- Sc2Ni3Si in P63/mmc: DFT-r2SCAN unscreened Drude plasma frequency ħω_p 3.17 eV, smallest eigenvalue of the unscreened plasma frequency tensor 2.45 eV, energy of the lowest-lying plasmon 15.83 eV, quasi-static Q_LSPR (−ε_1/ε_2) at 633 nm 0.02, solar absorptivity of the opaque material 40 %, visible light transmittance of a 10 nm film 21 %
- Co3Si4 in C2/m: DFT-r2SCAN stiffness coefficient c46 14.1 GPa
- Ag6AlF12 in R-3: DFT-r2SCAN Ag 4d electron count per atom (filled states) 9.6, Ag 4d-band center vs. E_F (occupied states) -2.07 eV, Al 3p electron count per atom (filled states) 0.5, Al 3p-band center vs. E_F (occupied states) -5.25 eV, F 2p electron count per atom (filled states) 5.7, F 2p-band center vs. E_F (occupied states) -4.27 eV
- DyPSeS3 in P-1: r2SCAN+rVV10 m*_h (16° off [1−1−1]) 0.75 m₀, m*_h (18° off [110]) 2.0 m₀, m*_h (19° off [101]) 3.5 m₀
- CsCr(CO3)2 in R-3: DFT-HSE06 calculated E_g^dir 4.75 eV
- TiVZn2 in P4/mmm: DFT-r2SCAN modulus of the vanadium nuclear quadrupole coupling e²Qq/h 0.344 MHz, highest V NQR frequency 0.070 MHz, Zn-site V_zz -5.05 ×10²¹ V/m², Zn quadrupolar asymmetry parameter η_Q 0.19, modulus of the zinc nuclear quadrupole coupling e²Qq/h 14.9 MHz, highest Zn NQR frequency 4.43 MHz
- Li3Mg5SnAs3 in R3m: DFT-r2SCAN energy separation between the two highest valence bands 0.00 eV
- Tl3AcNp2Te6 in C2/m: r2SCAN+rVV10 density of states effective mass for electrons 1.7 m₀, effective DOS N_c (T = 300 K) 5.6e+19 per cm³, CB1–CB2 separation within the CBM spin channel 0.00 eV, energy of the opposite-spin conduction band minimum above the CBM 0.37 eV, m_h* 0.42 m₀, hole DOS mass m_dh 0.34 m₀
- Ir2AuSi4 in R-3m: DFT-r2SCAN C_abs/V of a small sphere in water (400–700 nm) 18 μm²/μm³, C_abs/V of a small sphere in water (700–1350 nm) 6.9 μm²/μm³
- Ba2MgBiSb in Cmc21: r2SCAN shifted to the HSE06 gap + spin-orbit coupling refractive index at 589 nm for light polarized along a 3.96, refractive index n_b at 589 nm 3.94, n (E ∥ c, λ = 589 nm) 3.93
- Sc2MgHfP4 in P2/m: DFT-r2SCAN Fermi-level DOS projected onto Sc 3d orbitals (per eV per Sc atom) 0.13, Fermi-level DOS projected onto Hf 5d orbitals (per eV per Hf atom) 0.18, Fermi-level DOS projected onto P 3p orbitals (per eV per P atom) 0.11
- Cs4EuBr6 in R-3c: r2SCAN+rVV10 shifted to the HSE06 gap direct absorption onset at α = 1 μm⁻¹ 3.66 eV, calculated blueshift of the absorption onset from the bandgap 0.48 eV, direct absorption onset at α = 10 μm⁻¹ 7.61 eV, direct optical absorption coefficient α at λ = 589 nm 0.00 per μm, theoretical maximum power conversion efficiency of a 0.5 μm thick solar cell from direct absorption 0.9 %
- AgScW2O8 in P1: DFT-r2SCAN m_e* 2.90 m₀
- LaCu(SO4)2 in P-3m1: DFT-r2SCAN (remark: elastically unstable) mass density 4.01 g/cm3
- RaCuO2 in Cmcm: DFT-r2SCAN electron effective mass along c 0.94 m₀, electron effective mass along b 23 m₀
- Ga7Sn in Fm-3m: DFT-r2SCAN Sn-site V_zz 0.00 ×10²¹ V/m²